Simulation summary

We ran HSE06 on a (100) film of Y2Zn2Al (about 10 Å thick (on the ordered crystal's own axes)) and found that its work function is 2.98 eV.
When orthorhombic Ca2GeTe3 in Immm, No. 71 is calculated with r2SCAN, the volume is 30.8 Å³ per atom.
We ran LDA on monoclinic LiSiGeAs3 in Cc, No. 9 (remark: doubtful: it includes the strain energy of another functional's geometry) and found that its energy of formation is -0.15 eV per atom.
We ran HSE06 on Ca substituting for Sc in orthorhombic CrSc2SbO8 in Cmmm, No. 65 (substituted fraction x = 1/8) and found that its computed widest gap near the Fermi level is 1.311 eV, its computed gap between filled and empty levels is 0.000 eV and its largest spin moment on one atom is 1.344 μB.
When a neutral O vacancy (site 4 of 4) in tetragonal V5Cs2O13 in I4mm, No. 107 (40-atom supercell, referenced to the pure elements) is calculated with r2SCAN, the defect formation energy is 5.40 eV.
We ran HSE06 on the monoclinic Ni2Co7Ir (100) surface in C2/m, No. 12 (6.2-Å-thick slab) and found that its density of states within about 0.2 eV of the Fermi level is 0.347 states/eV per atom, its spin polarisation near the Fermi level is -24.37 % and its largest spin moment on one atom is 2.122 μB.
We ran r2SCAN on Pb substituting for W in trigonal ditungsten carbide in P-31m, No. 162 (substituted fraction x = 1/18) and found that its lattice constant a is 5.268 Å, its lattice constant c is 4.801 Å, its mean distance from the doped site to its 3 nearest neighbours is 2.425 Å and its change in volume per atom is 2.877 %.
We ran PBEsol on Ti substituting for La in anti-ThCr2Si2-type BiLa2O2 (substituted fraction x = 1/10) and found that its density of states within about 0.4 eV of the Fermi level is 0.249 states/eV per atom.